[PBEsol] CsK2Br3 [Immm]: compression modulus = 14 GPa
[MS1] orthorhombic palladium diselenide, zirconium replacing palladium, 1 in 8 (remark: doubtful: it includes the strain energy of another functional's geometry): ΔE_sub = -1.63 eV
[PBEsol+DMFT] Mn4Co5Cu3Al4 [P-43m]: long-time d-shell moment in the paramagnet (maximum over sites) = 3.234 Bohr magnetons, max. d-shell μ_inst = 3.447 Bohr magnetons
[MACE-MPA-0 (machine-learned potential)] Hf2ZrTaSi2 [Fmm2], (110) surface, 8.9 Å film: γ_surf = 1.98 J m⁻²
[r2SCAN+SOC] Ti3TaC [No. 12], phosphorus replacing carbon, 1 in 6: density of states within about 0.4 eV of the Fermi energy = 0.938 states/eV per atom
[r2SCAN] Sc2AuAl3 [No. 166], neutral interstitial carbon atom, 24-atom cell: density of states within about 0.4 eV of the Fermi energy = 0.540 states/eV per atom
[PBEsol] CuAlSSe [Cc]: lowest optical-branch frequency at the BZ center (negative for an imaginary mode) = 70.43 cm⁻¹
[r2SCAN] Ga4BNP4 [Cm], (010) surface, 7.2 Å film: E_vac − E_CBM = 4.03 eV
[PBEsol] LuVNO [P4/mmm], neutral O vacancy, 32-atom cell: net μ_spin per cell = 0.026 Bohr magnetons, maximum site-projected spin moment = 2.048 Bohr magnetons
[r2SCAN+D3(BJ)] In3Ga3Se5Te [No. 156], neutral indium-on-gallium antisite defect (site 1 of 3), 48-atom cell: mean outward relaxation of the nearest neighbours around the defect = 0.124 Å, displacement d_max of the most displaced host atom = 0.251 Å
[PBEsol] Ga3AlP3As [Pm]: θ_D from elastic constants = 413.7 K
[GW (G₀W₀@HSE06)] B6P5N [P-62m]: computed VBM–CBM gap = 1.13 eV
[PBEsol] AuAsTe [P-1]: lowest optical-branch frequency at the BZ center (negative for an imaginary mode) = 47.09 cm⁻¹
[LDA] half-Heusler NiMnSb [F-43m], (110) surface, 4.1 Å film: density of states within about 0.2 eV of the Fermi energy = 0.562 states/eV per atom, spin polarisation near the Fermi level = 84.10 %, maximum site-projected spin moment = 3.828 Bohr magnetons
[BEEF-vdW] Ru2Si [No. 62], (010) face, 4.0 Å film (remark: doubtful: it includes the strain energy of another functional's geometry): γ_surf = 2.23 J m⁻²
[HSE06] CoTeMoO6, neutral molybdenum vacancy in a sheet, 36-atom cell (remark: not the ground state): computed largest E_g near the Fermi energy = 2.964 eV, computed E_gap (HOMO-LUMO) = 2.964 eV, net μ_spin per cell = 14 Bohr magnetons, maximum site-projected spin moment = 2.720 Bohr magnetons